Formula, Case, Theory, Shortest nonbonded distance from adsorbate I to surface H [Å], Largest change in I-Si bond length on adsorption [Å]
SiI4/Si(100)-(2×1)-H (one H bonded to each dimer atom), "coverage 0.85 × 10¹⁴ cm⁻², molecular state", r2SCAN+rVV10, 3.22, 0.004